DFT results

[r²SCAN] Ta27Re26 in Pm-3m, no spin: atomic volume = 16.4 Å3/atom
[BEEF-vdW] Ti3Os5Ge2 in R-3m: atomic volume = 14.5 Å3/atom
[r²SCAN] barite-type strontium fluoroberyllate: atomic volume = 12.1 Å3/atom
[HSE06] Ba2SrIn2O6 in I4/mmm, tetragonal, no spin: atomic volume = 16.5 Å3/atom